First-principles data

## orthorhombic AgMgCo2F8 (Amm2, #38)
r2SCAN+U results
average phonon frequency ⟨ω⟩: 258 cm⁻¹
Debye temperature from the mean phonon frequency: 495 K
widest gap in the phonon density of states: 0 cm⁻¹
ZPVE: 48.0 meV atom⁻¹
specific isochoric heat capacity cv at T = 298 K: 0.642 kJ/(kg K)